Simulation summary

| Compound | Symmetry | System | Theory | Result |
|---|---|---|---|---|
| KSrCO3F | P-6m2 | +2% biaxial strain in the (0001) plane, other dimensions held | DFT (PBE) | energy relative to the unstrained cell 3.664 meV/atom; mean in-plane stress, positive in tension 2.006 GPa |
| GeSi2O6 | C2 | +1.2% uniaxial strain along [100] | PET-OMat-S (machine-learned potential) | energy relative to the unstrained cell 0.437 meV/atom; uniaxial stress, positive in tension 0.845 GPa |